At the rev-vdW-DF2 level, Ga on S's site in free-standing monolayer 2H-WS2 (remark: such values missed their lab check) shows a transition level above valence band (+1/0) of 0.54 eV, a transition level below conduction band (+1/0) of 1.32 eV, a transition level relative to the vacuum level (+1/0) of -5.39 eV, a transition level above valence band (0/-1) of 1.59 eV, a transition level below conduction band (0/-1) of 0.28 eV and a transition level relative to the vacuum level (0/-1) of -4.34 eV.
At the r2SCAN level, an O atom (bonded to 1 In and 2 Ga; 3.36 Å from the defect) at an O vacancy holding one H (charge -1; as H on metal; the missing O was bonded to 2 In, 1 Ga and 1 Zn; nearest metals Zn at 1.8 Å, Ga at 1.9 Å, In at 2.0 Å, In at 2.6 Å and In at 3.8 Å) in amorphous InGaZnO4 of low density (5.24 g/cm³) (remark: such values missed their lab check; a learned potential made the glass; it may ionize in a larger cell; metals trap two of the electrons, and in HSE06 such forms are almost never as stable as charge +1) shows a quadrupole coupling C_Q of ¹⁷O of 5.96 MHz and a field-gradient asymmetry η of 0.04.
At the HSE06 level, a single H substituting for one O in amorphous In–Ga oxide of composition In:Ga = 1:5 (mean over 11 sites with 3 Ga around the site, Fermi level at the conduction band minimum, against ½O2 and ½H2) (remark: a learned potential made the glass; not checked against measurements) shows a formation energy (charge +1) of 3.76 eV.
At the r2SCAN level, interstitial H in non-crystalline In-Ga oxide of metal ratio In:Ga = 3:1 (sample #5, 180 atoms) (remark: a learned potential made the glass; not checked against measurements) shows a mean energy over all O sites, relative to the most stable form found (charge +1) of 1.13 eV and a standard deviation of the energy over all O sites (charge +1) of 0.47 eV.